Calculations on a surface N atom (bonded to 3 Ti, and to Ti of the adsorbate; level with the adsorbate-free surface's top heavy atom) beside the adsorbed product of the step N-H* + TiCl4 → N-TiCl3* + HCl on NH-terminated TiN(111) (1 ML of NH on the sites of the next N layer) (surface concentration Γ = 1.08 nm⁻²) with r²SCAN+rVV10 (remark: an idealized termination; the product may have lower forms) yield a shortest N-Ti bond distance of 2.01 Å, a largest bonded N–Ti distance of 2.03 Å and a r(N_surf–Ti_ads) of 1.95 Å.